Simulation summary

WSSe in P3m1
functional: GFN1-xTB (tight binding)
hole mass (harmonic mean over directions): 0.835 m_e

SnO, sheet, +4.8% uniaxial strain along a shortest lattice vector, other dimensions held
functional: DFT (PBE)
remark: doubtful
hole mass (harmonic mean over directions): 3.656 m_e

Mg3P2 in P-3m1
functional: mBJ
hole mass (harmonic mean over directions): 0.407 m_e

HfZrS4, sheet, +1% biaxial strain in its plane
functional: DFT (LDA)
hole mass (harmonic mean over directions): 0.236 m_e

Pb2CuTeO6 in I4/m, +2% biaxial strain in the (001) plane
functional: DFT (r2SCAN)
hole mass (harmonic mean over directions): 1.327 m_e
largest spin moment on one atom: 0.693 μB
energy relative to the unstrained cell: 5.948 meV/atom
mean in-plane stress, positive in tension: 3.560 GPa

wurtzite ZnSe, at 2 GPa
functional: GLLB-SC
hole mass (harmonic mean over directions): 0.342 m_e
experiment: ZnSe (F-43m) at ambient pressure: hole mass 0.6 m_e (density-of-states)

Mg2ScTaO6 in P4/mmm
functional: DFT (PBEsol)
remark: doubtful
hole mass (harmonic mean over directions): 1.736 m_e

In2AlBN4 in Pm
functional: DFT (PBEsol)
remark: doubtful
hole mass (harmonic mean over directions): 0.986 m_e

ScNbO4 in Cmmm, -2.4% biaxial strain in the (010) plane
functional: DFT (PBE)
hole mass (harmonic mean over directions): 2.224 m_e
energy relative to the unstrained cell: 26.12 meV/atom
mean in-plane stress, positive in tension: -14.95 GPa

TiSiO4 in C2, +1% biaxial strain in the (010) plane
functional: optB88-vdW
remark: doubtful
hole mass (harmonic mean over directions): 2.027 m_e

ordered MoSeTe0.25S0.75 in Cm, +1% uniaxial strain along [100]
functional: PBE+D3(BJ)
hole mass (harmonic mean over directions): 1.036 m_e
energy relative to the unstrained cell: 0.355 meV/atom
uniaxial stress, positive in tension: 0.550 GPa

hexagonal diamond (C), +0.8% biaxial strain in the (0001) plane
functional: revPBE+D3(BJ)
hole mass (harmonic mean over directions): 0.456 m_e
energy relative to the unstrained cell: 2.913 meV/atom
mean in-plane stress, positive in tension: 10.22 GPa
experiment: C (diamond, Fd-3m): hole mass 1.1 m_e (single crystal, 1e+16 carriers per cm³, 300 K, type IIb, p-type, optical)

KLuS2 in R-3m, at 0.5 GPa
functional: DFT (LDA)
hole mass (harmonic mean over directions): 0.446 m_e

MgInAlO4 in R3m, at 6 GPa
functional: DFT (PBEsol)
hole mass (harmonic mean over directions): 2.422 m_e

RbAu3Se2 in P-3m1, +3.6% biaxial strain in the (0001) plane, other dimensions held
functional: DFT (PBEsol)
hole mass (harmonic mean over directions): 0.469 m_e
energy relative to the unstrained cell: 8.024 meV/atom
mean in-plane stress, positive in tension: 1.139 GPa

ordered AlP0.8As0.2 in R3m
functional: DFT (LDA)
hole mass (harmonic mean over directions): 0.355 m_e